Simulation summary

compound  space group  theory  result
VNbBaO₆  #143  r2SCAN  ab-plane effective electron mass 10 m₀; electron effective mass along c 34 m₀
SrTeSe₂  #31  r2SCAN+rVV10  electron effective mass along c 0.44 m₀; electron m* (∥ a) 0.50 m₀; electron effective mass along [010] 0.72 m₀